r²SCAN molecular dynamics run on bare β-Si3N4(10-10), recoil ejection of Si from the surface, T = 0 K, cell area A = 1.32 nm², outward recoil ⊥ surface, Si bound to 3 substrate N atoms, height −0.08 Å relative to the topmost atom (remark: not checked against measurements) finished: residual outward E_k of escaped Si (est., E_recoil = 14.4 eV) = 0.39 eV, residual outward E_k of escaped Si (est., E_recoil = 19.13 eV) = 5.33 eV